formula	space group	case	experimental value	method	remark	result
rhombohedral cadmium dibromide	R-3m, No. 166	2D sheet, 3 ML	-	MVS	doubtful	directional harmonic mean hole mass ⟨1/mh*⟩⁻¹ 1.720 m₀
TiSnPtSe6	P312	sheet, 4 layers	-	rVV10	doubtful: the gap is so narrow that the bands may be inverted	directional harmonic mean hole mass ⟨1/mh*⟩⁻¹ 0.511 m₀
rhombohedral CdO6Sn2Zn	R3, No. 146	-	-	GGA-PBEsol	-	directional harmonic mean hole mass ⟨1/mh*⟩⁻¹ 2.063 m₀; G_VRH 73.25 GPa; aggregate Young's modulus Y (VRH) 192.7 GPa; max. Γ phonon freq. (computed cell) 672.2 cm^-1; enthalpy of mixing ΔH_mix from the R3c end members ZnSnO3 and CdSnO3 12.80 meV per atom; polycrystalline Poisson's ratio ν (Hill average) 0.315
tetragonal BiK2Mg4Rb2Sb3	I4mm, No. 107	-	-	GGA-PBEsol	doubtful	directional harmonic mean hole mass ⟨1/mh*⟩⁻¹ 0.471 m₀
monoclinic Ba3O8Sr3Zr	C2/m, No. 12	-	-	r²SCAN	-	directional harmonic mean hole mass ⟨1/mh*⟩⁻¹ 0.912 m₀; G_VRH 47.69 GPa; aggregate Young's modulus Y (VRH) 120.6 GPa; polycrystalline Poisson's ratio ν (Hill average) 0.264; aggregate compressional wave velocity VP 5.378 km s⁻¹; speed of sound (shear waves, polycrystal) 3.044 km s⁻¹
SrPtPoO6	P312	-	-	optB86b-vdW	doubtful	directional harmonic mean hole mass ⟨1/mh*⟩⁻¹ 1.847 m₀
monoclinic Cl4F4Ge2Sn	C2/m, No. 12	-	-	r²SCAN+rVV10	-	directional harmonic mean hole mass ⟨1/mh*⟩⁻¹ 0.756 m₀; enthalpy of mixing ΔH_mix from the C2/m end members Ge2SnF8 and Ge2SnCl8 7.085 meV per atom
SrCaI4	P2/m	sheet, 1 layer	-	r²SCAN+D3(BJ)	-	directional harmonic mean hole mass ⟨1/mh*⟩⁻¹ 0.673 m₀
monoclinic BaS4SrTl4	P2/m, No. 10	-	-	rVV10	-	directional harmonic mean hole mass ⟨1/mh*⟩⁻¹ 0.373 m₀; G_VRH 16.22 GPa; aggregate Young's modulus Y (VRH) 41.21 GPa; max. Γ phonon freq. (computed cell) 230.9 cm^-1; enthalpy of mixing ΔH_mix from the R-3m end members BaTl2S2 and SrTl2S2 3.975 meV per atom; polycrystalline Poisson's ratio ν (Hill average) 0.270
anti-K2NiF4-type OSb2Sr4	-	-	-	PBEsol+D3(BJ)	-	directional harmonic mean hole mass ⟨1/mh*⟩⁻¹ 0.253 m₀
monoclinic Br4CrLi	P2/m, No. 10	2D sheet, 1-layer slab	-	r²SCAN+rVV10	-	directional harmonic mean hole mass ⟨1/mh*⟩⁻¹ 0.873 m₀; largest local magnetic moment (spin contribution) 2.950 Bohr magnetons
YHo2Cs3Se6	C2/m	-	-	r²SCAN	not the ground state	directional harmonic mean hole mass ⟨1/mh*⟩⁻¹ 0.477 m₀; largest local magnetic moment (spin contribution) 3.884 Bohr magnetons
tetragonal carborundum	P42/mnm, No. 136	-	SiC (4H, P63mc): hole mass 1 m_e (300 K)	HSE	-	directional harmonic mean hole mass ⟨1/mh*⟩⁻¹ 0.527 m₀
Al4Si2SeS	I-4	-	-	MS2	-	directional harmonic mean hole mass ⟨1/mh*⟩⁻¹ 0.644 m₀
InBN2	I-42d	-	-	HSEsol	doubtful	directional harmonic mean hole mass ⟨1/mh*⟩⁻¹ 0.520 m₀
monoclinic AsGe3P2	C2/m, No. 12	2D sheet, 1-layer slab	-	r²SCAN+D3(BJ)	-	directional harmonic mean hole mass ⟨1/mh*⟩⁻¹ 1.217 m₀
orthorhombic Br2Cl2Cs2I2Sn	Fmmm, No. 69	-	-	SCAN+rVV10	doubtful	directional harmonic mean hole mass ⟨1/mh*⟩⁻¹ 1.074 m₀
BaSrAgBi	F-43m	-	-	r²SCAN	doubtful: the gap is so narrow that the bands may be inverted	directional harmonic mean hole mass ⟨1/mh*⟩⁻¹ 0.186 m₀
monoclinic As3BiS6	P21/m, No. 11	-	-	r²SCAN+D3(BJ)	-	directional harmonic mean hole mass ⟨1/mh*⟩⁻¹ 0.800 m₀
Li3Nb2VCo3Al3	Cc	-	-	HSE	doubtful	directional harmonic mean hole mass ⟨1/mh*⟩⁻¹ 0.757 m₀
orthorhombic BeBr3Cs	Cmc21, No. 36	-	-	TM	-	directional harmonic mean hole mass ⟨1/mh*⟩⁻¹ 1.738 m₀
monoclinic Cl2O2Pb2Sr	C2/m, No. 12	-	-	r²SCAN	doubtful	directional harmonic mean hole mass ⟨1/mh*⟩⁻¹ 2.623 m₀
Rb8SeSTe2	P2/m	-	-	WC	doubtful	directional harmonic mean hole mass ⟨1/mh*⟩⁻¹ 2.422 m₀
monoclinic BrClHTl	Cm, No. 8	-	-	GGA-PBEsol	doubtful	directional harmonic mean hole mass ⟨1/mh*⟩⁻¹ 2.702 m₀